compound  case  theory  density of states N(E) averaged over approximately EF ± 0.2 eV [states/eV per atom]  spin polarisation in the vicinity of the Fermi level [%]  maximum atom-resolved spin moment [Bohr magnetons]
CrAl3  (0001) film, about 9 Å thick, with In for the outermost Al  HSE12s  0.266  -67.37  3.847